Computed values

We ran DFT-r2SCAN on rhombohedral Cu3SeTe3V (space group No. 160) and found that its mean phonon frequency (Cu) is 143 cm-1, its mean phonon frequency (V) is 269 cm-1, its mean phonon frequency (Te) is 121 cm-1 and its mean phonon frequency (Se) is 162 cm-1.
We ran r2SCAN+rVV10 on monoclinic ordered Cs0.5Li0.5Cl (space group No. 15) and found that its mean phonon frequency (Cs) is 54 cm-1, its mean phonon frequency (Li) is 357 cm-1 and its mean phonon frequency (Cl) is 130 cm-1.